First-principles data

## amorphous In-Ga-Zn oxide (In:Ga:Zn = 1:3:6), H atom (neighbours Ga at 1.59 Å (which has 3 O), Zn at 1.72 Å (4 O); nearest O at 2.29 and 2.48 Å) at an O vacancy holding one H (charge 0; as H on metal; the missing O was bonded to 1 Ga and 3 Zn; nearest metals Zn at 1.6 Å, Zn at 1.7 Å, Zn at 1.8 Å, Zn at 3.5 Å and Zn at 3.5 Å)
LAK on r2SCAN geometries results
remark: a learned potential made the glass; this form is never the stable one in HSE06
atomic s spin population ρ_s in the PAW sphere: 0.004 electrons

## a free-standing (001) film of 8 cation layers cut from tetragonal (P42/nmc) ZrO2, indexed on a 3.6 × 3.6 × 5.2 Å cell, with 2 × (O replaced by 2 F) on each face per 26 Å² cell
one-shot HSE06 on r2SCAN+rVV10 orbitals and geometries results
remark: not checked against measurements
bulk energy of the parent phase with respect to monoclinic P21/c bulk: 96.6 meV per cation

## OH-terminated amorphous SiO2 (4.1 OH nm⁻²), band of the O-C stretch of CH3 bonded to O (mixed with the antisymmetric Si-O stretch of O bonded to two Si; the lower in wavenumber of 2 such; one mode per cell) at the reacting site after the step O-H* + SiPh(OMe)3 → O-SiPh(OMe)2* + MeOH, cell covering 1.5 square nanometres
r2SCAN+rVV10 results
remark: not checked against measurements; one small patch, and a learned potential made the glass; the product may have lower forms
out-of-plane IR intensity per cell: 4.3 km/mol

## gas-phase ion-pair formation e⁻ + AlEtCl → AlEt⁺ + Cl⁻ + e⁻
CCSD(T)//ωB97X-D3(BJ) results
remark: not checked against measurements
reaction threshold energy from thermochemistry at 0 K: 7.65 eV

## NiSi2 (nickel disilicide) [Fm-3m], r2SCAN-optimized geometry
PBEsol + Boltzmann transport with a constant relaxation time results
remark: the same calculation in r2SCAN missed its lab check on Hall coefficients for a constant mean free path; the mean Hall coefficient's sign depends on the scattering that is assumed
ordinary Hall effect (OHE) coefficient at 295 K (weak field, negative for electrons): 2.96 ×10⁻¹⁰ m³/C

## InGaZnO4 in the amorphous phase, O atom (bonded to 2 In and 2 Zn; 3.37 Å from the defect) at an O vacancy (charge +2; the missing O was bonded to 2 In, 1 Ga and 1 Zn; nearest metals In at 2.3 Å, In at 2.3 Å, Zn at 2.5 Å, Ga at 2.9 Å and Ga at 3.2 Å)
DFT (r2SCAN) results
remark: such values missed their lab check; a learned potential made the glass
¹⁷O QCC (C_Q): 3.29 MHz
η (EFG): 0.65

## atomic P on the Al/Ir-terminated IrAl(110) surface, 2.0 P atoms/nm², most stable site
rev-vdW-DF2 results
vibrational wavenumber of P in the frozen host (lowest of its three modes): 71 cm⁻¹
P vib. freq. (fixed host, 2nd highest of 3 modes): 243 cm⁻¹
highest of the three P normal-mode frequencies in a rigid host: 364 cm⁻¹

## Ti single atom on pristine 1H-phase MoSe2 monolayer, free-standing
RPBE on r2SCAN+rVV10 geometries results
remark: not checked against measurements; assumes that the spin changes freely; a lower state that displaces an atom of the sheet isn't counted
ΔE‡ for passage through the sheet from the most stable site: 0.99 eV

## NiAs-type nickel bismuthide
DFT (r2SCAN) results
remark: not checked against measurements
Ni s-orbital share of the PDOS at E_F: 3 %
Ni p contribution to the projected density of states at the Fermi level: 2 %
Ni d-state weight in the summed PDOS at E_F: 59 %
Bi s-orbital share of the PDOS at E_F: 5 %
Bi p contribution to the projected density of states at the Fermi level: 31 %

## gas-phase ion-pair process e⁻ + Pd(PF3)3 → Pd(PF3)2⁺ + PF3⁻ + e⁻
r2SCAN-D4//ωB97X-D3(BJ) results
remark: not checked against measurements
reaction threshold energy from thermochemistry at 0 K: 9.82 eV

## gaseous N2F4, name: tetrafluorohydrazine
B2GP-PLYP-D3(BJ)//ωB97X-D3(BJ) results
ionization energy without geometry relaxation: 12.79 eV
adiabatic ionisation energy: 11.50 eV

## Si (elemental silicon), pair made of substitutional Sn and substitutional N, charge -1, atom: Sn with 3 Si at 2.55 to 2.56 Å and 1 N at 2.98 Å, part of the defect
r2SCAN ΔSCF results
remark: such values missed their lab check, which had only other elements; one k-point can split like atoms by about 0.3 eV
Sn 3d core-level shift with respect to Sn_Si in the 0 charge state: -1.02 eV
initial-state term of ΔE_B(Sn 3d) (reference: Sn on the Si site, defect charge 0): -0.77 eV
core-hole screening contribution to the Sn 3d binding-energy shift with respect to substitutional Sn_Si with charge 0: -0.25 eV

## Cu at the (20-21)[1-210] symmetric tilt grain boundary of hcp Ru, 0.72 nm² per solute atom
DFT (PBEsol) results
remark: only its sign in r2SCAN was checked against measurements
Rice-Wang strengthening energy per solute atom (positive = strengthening, negative = embrittling), solute left at its as-cleaved site: -0.63 eV

## the aqueous cleavage of the B-O bond of [BF2(OH)-OH]⁻ by HF, 3 further explicit waters, etchant at 1 mol/L, an alternative to the lowest path found, direct path with no adduct
r2SCAN-D4/SMD//B3LYP-D4 results
remark: this method missed its lab check
Δ‡G at 25 °C (greatest increase from the reactants or any preceding local minimum): 63.3 kJ mol⁻¹

## gaseous CrBr, name: chromium monobromide
ωB97M-V without VV10//ωB97X-D3(BJ) results
remark: not checked against measurements
mean static electronic polarisability: 9.72 Å3

## Al2O3 glass, one He atom, single-cell bottleneck in a ring containing 4 aluminum and 4 oxygen atoms, center-to-nearest-atom distance 1.91 Å in the pristine glass, closest approach 2.05 Å between He and O
rev-vdW-DF2 on r2SCAN+rVV10 geometries results
remark: not checked against measurements; a learned potential made the glass
bottleneck energy of the easiest permeation path through the glass, relative to the permeant in vacuum: 1.61 eV
overall diffusion barrier along the optimal minimum-energy path (MEP) through the glass, referenced to the lowest-energy site: 1.44 eV

## layered hexagonal (held flat) AlN with compensating vacancies on 2.08% of the cation sites and compensating vacancies on 2.08% of the N sites, supercell of Al47N47, σ_ij = 0 for all components
r2SCAN+rVV10 results
unit-cell parameter a: 3.298 angstrom
lattice constant c: 4.132 angstrom

## amorphous phase of In-Ga-Zn-O with 4:2:3 cation stoichiometry, O atom (bonded to 1 In and 2 Zn; to 1 In and 3 Zn without the defect; 2.95 Å from the defect) at an O vacancy (charge 0; the missing O was bonded to 3 In and 1 Zn; nearest metals In at 1.9 Å, In at 2.2 Å, Zn at 2.3 Å, In at 2.3 Å and Zn at 3.2 Å)
DFT (r2SCAN) results
remark: such values missed their lab check; a learned potential made the glass; it may ionize in a larger cell
¹⁷O QCC (C_Q): 4.21 MHz
η (EFG): 0.68

## amorphous phase of In-Ga-Zn-O with 1:1:2 cation stoichiometry, O atom (bonded to 1 In, 1 Ga and 2 Zn; 3.37 Å from the defect) at interstitial H (charge -1; as a hydroxyl; nearest metals Zn at 2.6 Å, Zn at 2.6 Å, Ga at 2.6 Å, Ga at 2.6 Å and In at 2.9 Å)
HSE06 on r2SCAN geometries results
remark: such values missed their lab check; a learned potential made the glass; metals trap two of the electrons, and in HSE06 such forms are almost never as stable as charge +1; includes a lasting rearrangement of the glass
¹⁷O QCC (C_Q): -4.86 MHz

## gas-phase electron-impact dissociative ionization WF4Cl + e⁻ → F⁺ + WF3Cl + 2e⁻
CCSD(T)//ωB97X-D3(BJ) results
remark: not checked against measurements; a ground state's spin is unsure
reaction threshold energy from thermochemistry at 0 K: 22.08 eV

## SiH(NMe2)3 adsorbed on bare cubic TaN(100), distorted, 0.65 intact molecules per nm²
r2SCAN+rVV10 results
remark: the thin slab distorts; the surface is metastable, as it has a lower form
Bader charge on the adsorbate (net, positive for electron loss): 0.06 e
adsorbate-induced work-function shift, Δφ: -0.63 eV

## Br adatom on Si-terminated NbSi2(10-12)
optB88-vdW//rev-vdW-DF2 results
remark: the same calculation in rev-vdW-DF2 missed its lab check on binding energies
harmonic-oscillator adsorption free energy at 10 Pa, 200 °C: -2.22 eV
harmonic-oscillator adsorption free energy at 10 Pa, 300 °C: -2.01 eV
harmonic-oscillator adsorption free energy at 10 Pa, 400 °C: -1.80 eV

## polar Pca2₁ ZrO2 containing Fe on 12.5% of cation sites together with compensating O-site vacancies on 3.12% of O sites, 0 GPa, Zr28Fe4O62 quasirandom supercell, single configuration, single domain, 1-axis on the long axis, 3-axis on the polarization vector as defined from cubic fluorite
DFT-LDA results
remark: not checked against measurements; the gap is narrow, which makes responses unsure
33 component of the piezoelectric strain tensor d: -3.4 pm/V
31 component of the piezoelectric strain tensor d: 0.5 pm/V
32 component of the piezoelectric strain tensor d: -6.5 pm/V
15 component of the piezoelectric strain tensor d: -1.1 pm/V
24 component of the piezoelectric strain tensor d: 14.4 pm/V
d33,f of a substrate-clamped film along the c axis: -5.56 pm/V

## substitutional N on the O site in amorphous In-Ga-O (In:Ga = 1:2), at an O position whose bonds measured 1.94 and 1.97 Å to Ga and 2.19 Å to In before the defect was introduced
HSE06 (relaxed in HSE06) results
remark: a learned potential made the glass; not checked against measurements, and a related check on crystals missed; one site in one model
effective electron–electron correlation energy U: 0.37 eV